Simulation summary

When the reaction Si-H* + InMe3 → Si-InMe2* + CH4 (ligand exchange on a hydrogen-ended surface) on 4H-SiC(0001) with one hydrogen atom on every top Si atom (lateral cell size 0.98 nm²) is calculated with r²SCAN+rVV10 (remark: on the hexagonally stacked one of this polytype's two terraces; charges from the smooth valence density), the Bader charge of the reacting Si atom at the transition state is 1.94 e, the Bader charge of the reacting H atom at the transition state is -0.06 e, the Bader charge of the reacting In atom at the transition state is 1.19 e and the Bader charge of the reacting C atom at the transition state is -0.37 e.

We ran r²SCAN+rVV10 on the ligand transfer F* + In(CH3)3 → CH3* + InF(CH3)2, which hands CH3 to a top Si atom (originally bonded to 3 O and 1 F) on amorphous SiO₂ with 4.1 F/nm² (A = 1.45 nm² per surface cell) (remark: one patch of a glass that a learned potential made; the surface is metastable, as it has a lower form) and found that its Bader charge of the reacting Si atom at the transition state is 3.31 e, its Bader charge of the reacting F atom at the transition state is -0.88 e, its Bader charge of the reacting In atom at the transition state is 1.34 e and its Bader charge of the reacting C atom at the transition state is -0.59 e.